Relaxed structures from a DFT study of As on In's site at the In core of the 30° Shockley partial in InP (F-43m)

They can include metastable forms and reference structures, such as a clean host or a free molecule. Learned potentials proposed many of the starting structures, and made any amorphous part.

The defect in the dipole's cell (AsIn287P288, charge +1, net moment 1 μB), relaxed in r2SCAN:
576
Lattice="22.3452 -20.4671 0.9988 21.172 20.4671 -0.9253 0 0 16.707" pbc="T T T"
P 13.006 9.797 -0.405
In 27.538 7.228 -0.251
P 27.511 9.78 -0.253
In 15.436 10.634 -0.276
In 29.908 10.64 -0.338
P 15.47 13.197 -0.254
P 17.893 6.391 -0.226
P 25.136 6.378 -0.191
In 20.31 7.23 -0.189
P 20.284 9.785 -0.207
In 22.696 10.632 -0.201
P 22.701 13.188 -0.165
In 17.896 14.041 -0.176
In 25.106 14.039 -0.198
In 25.205 3.825 -0.132
P 17.972 16.599 -0.086
P 25.133 16.594 -0.117
In 20.395 17.471 -0.061
In 15.859 0.443 0.036
In 22.938 0.415 0.028
P 13.523 -0.48 0.141
In 20.702 -2.986 0.174
In 28.008 -2.973 0.238
In 13.551 -3.036 0.295
P 30.536 -7.209 0.394
P 32.986 -3.705 0.376
In 11.179 -6.57 0.485
In 32.952 -6.298 0.489
P 11.229 -4.054 0.495
P 8.74 -7.287 0.622
In 6.351 -3.005 0.738
In 35.439 -2.905 0.825
P 6.397 -0.441 0.873
In 4.064 0.473 0.992
P 42.971 -0.438 1.096
P 35.633 -0.361 1.222
In 40.579 0.425 1.157
P 4.41 3.008 1.243
In 6.862 3.839 1.305
P 6.923 6.396 1.421
In 35.917 3.799 1.523
P 9.978 -0.639 1.632
P 35.937 6.364 1.56
In 9.361 7.212 1.618
P 11.892 2.923 1.719
In 31.139 7.283 1.706
P 31.132 9.826 1.733
In 11.797 10.679 1.664
P 33.454 2.989 1.79
In 14.301 3.829 1.846
P 14.243 6.387 1.764
P 28.751 6.4 1.836
P 16.654 9.79 1.823
In 26.308 10.632 1.842
In 28.792 3.849 1.899
P 21.52 6.379 1.907
In 16.668 7.232 1.853
In 23.929 7.228 1.898
P 23.902 9.783 1.885
In 19.075 10.634 1.881
P 19.096 13.192 1.916
P 26.306 13.186 1.876
In 21.51 14.046 1.934
P 19.179 2.976 1.956
P 26.409 2.974 1.965
In 21.589 3.825 1.972
P 21.572 16.604 2.024
In 23.983 17.472 1.998
P 24.175 -0.442 2.114
P 31.36 -0.295 2.082
In 12.246 0.412 2.144
In 19.345 0.427 2.136
In 26.568 0.423 2.076
In 21.945 -16.613 2.245
P 16.946 -0.428 2.187
P 19.537 -17.482 2.291
P 22.011 -14.055 2.334
In 24.428 -13.199 2.34
In 21.993 -6.397 2.341
P 21.93 -3.84 2.266
In 17.103 -2.981 2.301
In 24.342 -2.993 2.275
In 17.177 -13.228 2.396
P 17.19 -10.668 2.426
P 24.456 -10.637 2.372
In 19.6 -9.807 2.375
In 26.878 -9.784 2.418
P 19.581 -7.248 2.359
P 26.882 -7.217 2.388
In 14.754 -6.407 2.448
P 14.71 -3.851 2.409
P 29.283 -3.769 2.364
In 31.716 -2.889 2.42
As 33.458 0.707 2.41
In 29.306 -6.351 2.461
In 9.966 -3.104 2.478
P 31.729 -10.676 2.563
In 12.376 -9.824 2.566
P 12.359 -7.275 2.61
P 34.167 -7.209 2.597
In 7.535 -6.437 2.718
In 36.602 -6.392 2.819
P 7.563 -3.885 2.776
In 7.829 0.432 2.803
P 36.661 -3.827 2.902
In 39.112 -3.01 3.004
P 2.98 -0.436 3.099
P 39.361 -0.457 3.22
In 0.593 0.439 3.157
In 36.978 0.387 3.293
P 8.137 2.933 3.376
P 37.113 2.955 3.581
In 10.594 3.729 3.746
P 10.585 6.314 3.728
In 34.775 7.259 3.661
P 32.339 6.518 3.802
In 13.001 7.218 3.835
P 13.007 9.793 3.772
In 29.925 10.656 3.834
In 32.31 4.002 3.857
In 27.543 7.249 3.927
P 27.521 9.8 3.923
In 15.432 10.642 3.9
P 15.458 13.208 3.921
P 15.524 2.972 3.971
P 29.977 3.005 3.998
In 17.95 3.819 4.03
In 25.201 3.83 4.047
P 17.886 6.377 3.953
P 25.144 6.384 3.985
In 20.305 7.225 3.99
P 20.287 9.782 3.97
In 22.7 10.636 3.977
P 22.718 13.195 4.012
In 17.886 14.043 4.005
In 25.127 14.054 3.979
P 22.805 2.971 4.069
P 17.949 16.602 4.101
P 25.195 16.616 4.058
In 20.372 17.466 4.119
P 27.702 -0.45 4.213
P 20.581 -0.438 4.21
In 15.661 0.427 4.238
In 22.972 0.421 4.194
In 30.052 0.449 4.168
P 23.134 -17.47 4.333
In 25.555 -16.607 4.339
In 20.72 -2.99 4.349
In 18.336 -16.622 4.388
P 25.63 -14.049 4.433
In 20.799 -13.205 4.426
P 23.212 -7.239 4.436
In 18.379 -6.397 4.449
P 18.319 -3.843 4.381
P 25.571 -3.842 4.382
In 27.988 -2.991 4.428
P 13.222 -0.436 4.37
P 18.387 -14.064 4.472
In 28.055 -13.202 4.501
P 20.814 -10.647 4.461
P 28.093 -10.638 4.518
In 16.002 -9.805 4.524
In 23.229 -9.797 4.456
P 15.976 -7.254 4.518
In 25.631 -6.398 4.464
In 13.478 -2.987 4.476
P 13.602 -10.667 4.619
In 30.519 -9.789 4.629
P 30.534 -7.21 4.57
P 32.997 -3.728 4.558
In 11.117 -6.362 4.671
In 32.956 -6.322 4.66
P 11.061 -3.771 4.688
P 8.736 -7.259 4.797
In 6.439 -2.998 4.907
In 35.457 -2.981 5.004
P 6.743 -0.438 4.997
In 4.299 0.431 5.134
P 42.879 -0.441 5.282
In 33.543 0.695 5.266
P 35.775 -0.45 5.4
In 40.491 0.431 5.353
P 4.448 2.986 5.409
In 6.886 3.821 5.462
P 6.934 6.384 5.583
In 35.973 3.913 5.675
P 35.977 6.453 5.742
In 9.365 7.211 5.786
In 11.796 10.677 5.84
P 11.841 2.889 5.926
P 33.566 3.14 5.871
P 14.229 6.364 5.946
In 31.131 7.303 5.916
P 31.129 9.841 5.917
In 14.273 3.798 6.035
P 28.744 6.413 6.016
In 16.656 7.22 6.027
P 16.649 9.782 5.995
In 26.308 10.627 6.022
P 19.186 2.976 6.131
P 26.392 2.976 6.147
In 28.769 3.864 6.072
P 21.524 6.378 6.083
In 23.932 7.226 6.075
P 23.902 9.78 6.062
In 19.072 10.628 6.055
P 19.098 13.188 6.086
P 26.301 13.179 6.059
In 21.513 14.046 6.104
P 31.432 -0.392 6.183
In 21.595 3.824 6.151
P 21.579 16.605 6.187
In 23.989 17.481 6.155
P 16.968 -0.436 6.284
P 24.137 -0.446 6.312
In 19.362 0.426 6.272
In 26.517 0.424 6.296
In 21.928 -16.612 6.425
P 19.515 -17.479 6.47
P 21.999 -14.055 6.51
In 24.415 -13.196 6.518
P 24.446 -10.638 6.548
P 19.584 -7.236 6.543
In 21.995 -6.393 6.522
P 14.712 -3.859 6.535
P 21.927 -3.838 6.451
P 29.258 -3.811 6.54
In 17.103 -2.989 6.456
In 24.338 -2.995 6.457
In 17.213 -13.184 6.575
P 17.205 -10.633 6.611
In 19.614 -9.79 6.557
In 26.869 -9.795 6.598
P 26.867 -7.232 6.565
In 14.761 -6.413 6.605
In 29.29 -6.379 6.643
In 31.682 -2.932 6.586
In 12.106 0.404 6.566
P 31.729 -10.679 6.735
In 12.378 -9.828 6.702
P 12.363 -7.281 6.697
P 34.164 -7.213 6.778
In 7.531 -6.452 6.907
In 9.931 -3.103 6.918
In 36.598 -6.396 7.008
P 7.532 -3.905 6.998
P 36.649 -3.833 7.112
In 39.093 -2.994 7.193
P 3.007 -0.424 7.184
In 7.687 0.449 7.23
In 0.611 0.439 7.268
P 39.277 -0.436 7.428
In 36.886 0.464 7.556
P 8.092 2.969 7.579
P 9.936 -0.63 7.744
P 37.095 3.011 7.757
In 34.763 7.287 7.847
In 10.562 3.748 7.942
P 10.575 6.328 7.907
P 13.006 9.795 7.949
In 32.346 3.911 7.988
P 32.354 6.459 7.97
In 12.996 7.221 8.012
In 29.91 10.643 8.021
P 15.554 2.978 8.145
P 29.985 3.009 8.142
P 17.893 6.391 8.128
In 27.538 7.233 8.117
P 20.285 9.785 8.147
P 27.512 9.785 8.105
In 15.435 10.635 8.075
P 15.468 13.199 8.095
In 30.16 0.467 8.243
In 17.966 3.839 8.202
In 25.201 3.826 8.238
P 25.137 6.379 8.168
In 20.312 7.23 8.166
In 22.698 10.631 8.154
P 22.702 13.187 8.189
In 17.894 14.045 8.175
In 25.108 14.039 8.157
P 25.135 16.593 8.237
P 22.802 2.968 8.254
P 17.969 16.604 8.263
In 20.393 17.473 8.289
P 20.532 -0.432 8.4
P 27.777 -0.434 8.356
In 15.862 0.444 8.392
In 22.933 0.416 8.39
P 23.14 -17.473 8.496
In 25.564 -16.611 8.496
In 20.703 -2.984 8.527
P 13.525 -0.479 8.496
In 18.333 -16.615 8.575
P 25.632 -14.054 8.598
In 20.802 -13.202 8.608
P 20.819 -10.645 8.64
In 23.233 -9.796 8.637
P 23.216 -7.239 8.614
In 18.366 -6.388 8.629
In 25.633 -6.395 8.641
P 18.296 -3.832 8.561
P 25.576 -3.837 8.558
In 13.553 -3.035 8.648
In 27.992 -2.981 8.6
P 18.393 -14.057 8.652
In 28.061 -13.22 8.667
P 28.092 -10.654 8.692
In 15.988 -9.792 8.705
P 15.958 -7.237 8.701
P 30.529 -7.227 8.749
P 32.978 -3.741 8.731
P 13.577 -10.627 8.801
In 30.517 -9.802 8.806
In 11.182 -6.57 8.839
In 32.949 -6.325 8.84
P 11.231 -4.054 8.848
P 8.742 -7.284 8.977
In 6.353 -3.007 9.093
In 35.422 -2.926 9.192
P 6.399 -0.443 9.225
In 4.066 0.472 9.341
P 42.95 -0.434 9.437
In 40.553 0.427 9.492
P 35.613 -0.39 9.599
P 4.41 3.007 9.597
In 6.861 3.837 9.658
P 6.921 6.393 9.775
In 35.927 3.893 9.873
P 35.972 6.44 9.913
P 9.979 -0.64 9.987
In 9.36 7.209 9.972
In 11.795 10.675 10.02
P 11.892 2.924 10.073
P 33.524 3.124 10.057
P 14.242 6.388 10.119
In 31.145 7.286 10.072
P 31.135 9.829 10.091
In 14.301 3.83 10.2
P 28.761 6.39 10.192
In 16.667 7.232 10.205
P 16.653 9.791 10.175
P 23.904 9.783 10.241
In 19.074 10.635 10.232
In 26.31 10.634 10.201
P 26.308 13.188 10.232
P 31.266 -0.452 10.343
P 19.18 2.977 10.312
P 26.423 2.972 10.323
In 21.59 3.825 10.332
In 28.817 3.834 10.263
P 21.522 6.379 10.263
In 23.932 7.228 10.257
P 19.094 13.193 10.266
In 21.509 14.048 10.285
In 23.982 17.472 10.35
In 26.573 0.419 10.443
P 21.571 16.606 10.373
P 16.95 -0.426 10.543
P 24.176 -0.441 10.473
In 12.246 0.412 10.498
In 19.35 0.428 10.497
P 19.528 -17.482 10.642
In 21.937 -16.617 10.597
P 21.929 -3.836 10.62
In 24.341 -2.992 10.63
P 22.006 -14.059 10.687
In 24.422 -13.209 10.694
P 24.445 -10.65 10.726
In 19.613 -9.791 10.729
P 19.585 -7.236 10.713
P 26.856 -7.246 10.741
In 21.996 -6.391 10.695
P 29.232 -3.838 10.716
In 17.105 -2.979 10.655
In 33.513 0.654 10.683
In 17.204 -13.188 10.75
P 17.204 -10.636 10.78
In 26.866 -9.806 10.772
In 14.756 -6.404 10.803
In 29.277 -6.398 10.817
P 14.712 -3.847 10.764
In 9.967 -3.105 10.832
In 31.65 -2.955 10.754
P 31.727 -10.682 10.917
In 12.378 -9.819 10.924
P 12.361 -7.27 10.965
P 34.164 -7.215 10.955
In 7.539 -6.44 11.077
P 7.564 -3.888 11.132
In 36.601 -6.4 11.173
In 7.828 0.432 11.156
P 36.664 -3.84 11.257
In 39.112 -3.008 11.359
P 2.978 -0.435 11.446
In 0.59 0.439 11.496
P 39.376 -0.459 11.569
In 36.989 0.376 11.667
P 8.136 2.933 11.731
P 37.101 2.958 11.918
In 34.778 7.269 12.021
In 10.593 3.729 12.1
P 10.584 6.315 12.084
P 13.004 9.795 12.13
In 32.38 3.983 12.177
P 32.35 6.508 12.162
In 12.999 7.219 12.19
In 29.933 10.644 12.199
P 15.523 2.972 12.326
P 30.036 2.97 12.331
P 17.885 6.378 12.306
P 25.152 6.381 12.341
In 20.303 7.226 12.343
In 27.554 7.243 12.281
P 20.285 9.784 12.323
P 27.526 9.796 12.279
In 15.431 10.64 12.254
In 22.698 10.638 12.33
P 15.458 13.203 12.276
In 25.125 14.056 12.333
P 22.814 2.971 12.426
In 17.949 3.821 12.384
In 25.212 3.825 12.403
P 22.716 13.197 12.364
In 17.885 14.041 12.357
P 25.193 16.618 12.411
In 30.126 0.393 12.476
P 17.952 16.598 12.451
In 20.372 17.466 12.471
P 27.74 -0.451 12.566
P 20.593 -0.435 12.57
In 15.66 0.427 12.593
In 22.988 0.421 12.56
P 23.13 -17.471 12.684
In 18.321 -16.625 12.741
In 25.552 -16.609 12.691
P 18.322 -3.839 12.737
P 25.565 -3.845 12.737
In 20.724 -2.987 12.705
P 13.222 -0.436 12.724
P 18.391 -14.064 12.824
P 25.628 -14.052 12.787
In 20.8 -13.206 12.781
P 20.814 -10.647 12.816
In 23.229 -9.798 12.811
P 23.209 -7.241 12.791
In 18.382 -6.393 12.805
In 25.628 -6.401 12.819
In 13.478 -2.988 12.831
In 27.983 -2.995 12.778
In 28.054 -13.206 12.855
P 28.091 -10.643 12.872
In 16.006 -9.798 12.881
P 15.979 -7.247 12.874
P 30.535 -7.22 12.923
P 32.993 -3.725 12.899
P 13.606 -10.658 12.978
In 30.519 -9.794 12.985
In 11.118 -6.364 13.028
In 32.953 -6.311 13.014
P 11.062 -3.773 13.044
P 8.739 -7.268 13.156
In 6.438 -2.997 13.26
P 6.739 -0.437 13.349
In 35.467 -2.976 13.357
In 4.294 0.432 13.485
In 33.614 0.638 13.481
P 42.901 -0.442 13.629
In 40.518 0.432 13.694
P 35.864 -0.479 13.801
P 4.447 2.987 13.762
In 6.885 3.822 13.816
P 6.934 6.385 13.939
In 35.964 3.892 14.029
P 35.982 6.438 14.095
In 9.364 7.213 14.141
P 33.579 3.084 14.228
In 11.794 10.685 14.197
P 11.84 2.889 14.28
P 14.228 6.364 14.3
In 31.152 7.266 14.282
P 16.649 9.782 14.349
P 31.136 9.813 14.282
In 14.271 3.799 14.388
In 28.802 3.843 14.385
P 21.523 6.379 14.435
P 28.757 6.396 14.366
In 16.655 7.22 14.381
In 23.932 7.226 14.424
P 23.901 9.78 14.414
In 19.071 10.629 14.408
In 26.307 10.626 14.373
P 19.097 13.188 14.44
P 26.3 13.179 14.412
P 31.489 -0.378 14.549
P 19.187 2.976 14.484
P 26.417 2.97 14.497
In 21.596 3.824 14.502
In 21.511 14.047 14.458
P 21.578 16.606 14.54
In 23.987 17.482 14.508
P 16.969 -0.437 14.638
In 19.362 0.426 14.626
P 24.176 -0.44 14.674
In 26.571 0.419 14.653
P 19.513 -17.478 14.821
In 21.924 -16.612 14.778
P 21.932 -3.835 14.808
In 17.103 -2.989 14.811
In 24.344 -2.991 14.812
P 22 -14.054 14.866
In 17.212 -13.189 14.925
In 24.415 -13.196 14.873
P 24.447 -10.638 14.903
In 19.615 -9.79 14.911
P 19.586 -7.235 14.898
P 26.868 -7.232 14.918
In 21.998 -6.391 14.878
P 14.712 -3.861 14.89
P 29.264 -3.812 14.886
In 31.684 -2.906 14.924
In 12.104 0.404 14.919
P 17.206 -10.636 14.965
In 26.87 -9.793 14.951
In 14.76 -6.416 14.961
In 29.292 -6.376 14.99
P 31.729 -10.676 15.093
In 12.378 -9.834 15.061
P 12.363 -7.286 15.055
P 34.161 -7.202 15.136
In 7.529 -6.452 15.26
In 9.93 -3.103 15.271
In 36.6 -6.4 15.365
P 7.531 -3.905 15.351
P 36.658 -3.841 15.465
In 39.101 -3 15.546
P 3.01 -0.423 15.54
In 0.615 0.44 15.624
In 7.684 0.449 15.583
P 39.362 -0.452 15.786
In 36.977 0.424 15.907
P 8.092 2.969 15.933
P 9.934 -0.629 16.096
P 37.102 2.982 16.106
In 34.765 7.263 16.196
In 10.561 3.749 16.296
In 32.36 3.835 16.318
P 10.575 6.329 16.262
P 32.37 6.396 16.351
In 12.996 7.222 16.365
P 15.553 2.977 16.498
P 29.978 3.02 16.499
In 30.23 0.492 16.578
P 22.805 2.968 16.602
In 17.965 3.839 16.554
P 27.844 -0.423 16.735
P 23.141 -17.47 16.849
In 25.564 -16.609 16.85
P 20.536 -0.433 16.75
In 18.332 -16.62 16.932
P 18.296 -3.836 16.915
P 25.59 -3.829 16.914
P 18.391 -14.063 17.005
P 25.635 -14.051 16.952
In 20.801 -13.203 16.964
In 28.063 -13.213 17.022
P 20.82 -10.645 16.994
P 28.096 -10.645 17.046
In 23.235 -9.793 16.991
P 23.223 -7.235 16.969
In 18.363 -6.393 16.984
In 25.641 -6.387 16.995
In 15.985 -9.804 17.059
P 15.956 -7.247 17.056
P 13.576 -10.649 17.158
In 30.52 -9.789 17.162
